Calculated properties

DFT (PBEsol) predicts that the (11-20) surface of AuInTe2 (space group P3m1) (4.5 Å film) has an ionization potential of 5.32 eV. DFT (r2SCAN) gives the (110) surface of cubic SrF2 (space group Fm-3m) (16.3 Å film) an ionization potential of 6.81 eV. As measured, SrF2 (Fm-3m) has an ionisation energy of 10.96 eV (printed as work function, Fermi energy plus half the gap). HSE06@PBE gives the (111) surface of cubic K2PtBr6 (space group Fm-3m) (12.2 Å film) an ionization potential of 7.04 eV. PBE+D3(BJ) gives the (11-20) Ba2HF3 surface (space group No. 160) (film 6.6 angstroms in thickness) an ionization potential of 3.52 eV. HSE06@PBE predicts that the (110) chalcopyrite silver aluminium selenide surface (film 8.4 angstroms in thickness) has an ionization potential of 6.47 eV. HSE06@PBE predicts that the (11-20) Al3P2As surface (space group No. 156) (film 5.9 angstroms in thickness) has an ionization potential of 5.94 eV. DFT (PBEsol) predicts that the (001) ordered Ge0.4Si0.6 surface (space group No. 12) (H-terminated 10.6 Å slab) has an ionization potential of 4.85 eV. PBEsol+D3 gives a two-dimensional crystal of BiSbSe2Te (space group No. 166) (1 monolayer) an ionization potential of 5.71 eV. DFT (PBEsol) gives the (10-10) cinnabar mercury telluride surface (film 10.4 angstroms in thickness) an ionization potential of 4.86 eV. Experimentally, HgTe (F-43m) has an ionisation energy of 5.5 eV (photoelectric threshold). DFT (PBEsol) predicts that the (11-20) potassium lutetium sulfide surface (space group No. 166) (film 6.0 angstroms in thickness) has an ionization potential of 4.18 eV. DFT (PBEsol) gives a two-dimensional crystal of ordered Sn0.75Si0.25S2 an ionization potential of 6.55 eV. HSE06@PBE predicts that the (100) surface of HfSnO4 (space group P-421m) (4.8 Å film) has an ionization potential of 9.04 eV.